Calculated properties

revTPSS run on Si2Ge3C in Imm2, #44 (remark: doubtful: it includes the strain energy of another functional's geometry) finished: ΔH_mix relative to Si5C (Imm2) and Ge5C (Imm2) = 87.38 meV/atom